Calculated properties

missing O atom near the interface of amorphous ZrO$_2$ with amorphous Al$_2$O$_3$, a-Al$_2$O$_3$ side, 1.1 Å from interface 2, local coordination 2 Al + 1 Zr / r²SCAN (remark: one site in one model; a metastable level in HSE06; a lower structure may be missing; the same calculation in HSE06 missed its lab check) / transition level above valence band of amorphous ZrO2 (+2/+1) 3.42 eV
missing O atom near the interface of amorphous ZrO$_2$ with amorphous SiO$_2$, a-ZrO$_2$ side, 0.3 Å from interface 1, local coordination 1 Si + 1 Zr / HSE (remark: one site in one model; a metastable level; a lower structure may be missing; this method missed its lab check) / transition level above valence band of amorphous ZrO2 (+2/+1) 4.13 eV / transition level below conduction band of amorphous ZrO2 (+2/+1) 0.94 eV / transition level above valence band of amorphous SiO2 (+2/+1) 4.90 eV / transition level below conduction band of amorphous SiO2 (+2/+1) 2.57 eV